Computed values

GGA-PBEsol run on SrLaGa8 in No. 12 finished: E_form = -0.49 eV atom⁻¹
HSE06 hybrid DFT run on tetragonal bismuth titanate finished: calculated direct gap E_g,dir = 3.717 eV, optical transition energy (median) = 7.083 eV
HSE06 hybrid DFT run on Be2CdHgSe4 in No. 121 finished: calculated direct gap E_g,dir = 1.985 eV, hole effective mass (harmonic mean over directions) = 0.299 m₀
PET-OMat-S (machine-learned potential) run on Zr4In2AlGa in No. 65, biaxially strained by +2% in the (001) plane finished: volume = 21.2 Å3/atom